Compound  Space group  System  Theory  Remark  Work function φ [eV]
LaRu2Sb2  -  slab cut parallel to the (101) plane, approximately 8 Å thick, indexed in the ordered unit cell, with As on the outermost Sb sites  r2SCAN  doubtful  4.53
Pt4PdAu(101)  #123  10.8-Å-thick slab  PBEsol  -  5.32
Rb2PtTe2  Immm  (100) surface, 6.0 Å film  r2SCAN  doubtful  3.40
full-Heusler HfNi2Sn  Fm-3m  (110) surface, 8.8 Å film  HSE06  -  4.20
Rh5Pt2  I4/mmm  (100) surface, 6.7 Å film  HSE06  -  4.76
SnPtGe(110)  #216  11.0-Å-thick slab  optB88-vdW  -  4.49
RuPtNi2Al2  P4mm  (110) surface, 5.9 Å film  PBEsol  -  4.98
Mg4Ag5Sn(110)  #123  4.8-Å-thick slab  r2SCAN+D3(BJ)-ATM  -  3.93
AgAl  P21/m  (001) surface, 6.6 Å film  HSEsol  doubtful  4.30
YZr3(10-10)  #194  11.4-Å-thick slab  r2SCAN  -  3.28
Mg4Pt5Al(110)  #123  8.3-Å-thick slab  PBEsol  -  4.29
ordered Hf0.5Zr0.25Ti0.25Te2  #12  atomically thin sheet, 1L  HSE06+D3(BJ)  -  4.78
ZrReS4  #12  atomically thin sheet, thickness of 2 layers  BEEF-vdW  -  6.02
TaMo3(100)  #12  7.9-Å-thick slab  optB88-vdW  -  3.81
Ca3Mg4  P63/m  (0001) surface, 8.2 Å film  LDA  -  2.46
NbNi2Te2Se  #11  atomically thin sheet, thickness of 2 layers  HSE06+D3(BJ)  -  4.97
ZrCuAl  P-62m  (10-10) surface, 11.3 Å film  HSEsol  -  3.53
Ag4Sn2Se5(10-11)  #166  7.2-Å-thick slab  BLYP  -  4.86
HfZrMoZn(110)  #99  9.5-Å-thick slab  HSE12+SOC  -  4.35
TiMo2(110)  #139  6.6-Å-thick slab  HSE06  -  4.67
MgZrAg  -  slab cut parallel to the (110) plane, around 12 Å in thickness, indices relative to the ordered structure's axes  PBEsol  -  4.00
TaW6(100)  #139  4.8-Å-thick slab  HSE06  -  4.12
PtAg8(001)  #139  8.0-Å-thick slab  HISS  -  4.21
TiW3(010)  #71  6.6-Å-thick slab  r2SCAN+SOC  -  4.83
TiV2(110)  #139  4.3-Å-thick slab  HSEsol  -  4.49
Ta4CoAl(110)  #124  8.8-Å-thick slab  HISS  -  4.13
Mg4PdZn2  -  slab cut parallel to the (0001) plane, approximately 7 Å thick, indexed in the ordered unit cell, with In on the outermost Mg sites  HSE06  -  4.49
Ta4VMo(110)  #123  9.0-Å-thick slab  r2SCAN+SOC  -  4.77
ordered Hf0.5Zr0.5STe  #10  atomically thin sheet, 1L  r2SCAN+rVV10  doubtful  5.09
CaRu2As2(100)  #139  4.2-Å-thick slab  r2SCAN  -  4.28
NiBi2O6(001)  #136  4.9-Å-thick slab  PBEsol+SOC  -  5.26
BaInP  -  slab cut parallel to the (100) plane, around 8 Å in thickness, indices relative to the ordered structure's axes  WC  -  2.99